Crystal	Symmetry	Method	Result
monoclinic BaGaAlO4	C2, monoclinic	r2SCAN	bulk over shear modulus 2.01; longitudinal sound speed 5.31 km/s; transverse sound speed 2.90 km/s; mean sound speed 3.24 km/s; Debye temperature 388 K; minimum lattice thermal conductivity 1.0 W/(m K)
tetragonal Ta3Sn	P4/mmm, tetragonal	r2SCAN	mean Bader basin volume (Ta) 17.7 Å³; mean Bader basin volume (Sn) 21.0 Å³